{"compound": "Ag2HgBr3Cl", "space_group": "Cm", "method": "r²SCAN+rVV10", "electron mass (at 17° from [10−1]) [m_e]": 0.26, "electron mass (at 24° from [101]) [m_e]": 0.35, "electron mass (along b) [m_e]": 0.37}
{"compound": "CuSeS", "space_group": "P2/m, #10", "method": "r²SCAN", "reflectance (450 nm) [%]": 27, "reflectance (550 nm) [%]": 18, "reflectance (633 nm) [%]": 23, "reflectance (650 nm) [%]": 26}
{"compound": "CuCeTlSe3", "space_group": "Cmcm, #63", "method": "r²SCAN+rVV10", "electron effective mass [electron masses]": 33.00}
{"compound": "Pt2Ni3Ta2", "space_group": "C2/m, #12", "method": "r²SCAN", "unscreened plasma energy of free electrons [eV]": 3.50, "least unscreened plasma energy over polarisations [eV]": 2.68, "lowest plasmon [eV]": 14.64, "sunlight absorbed by an opaque piece [%]": 46, "daylight through a 10 nm film [%]": 17, "width of hyperbolic range [eV]": 0.00}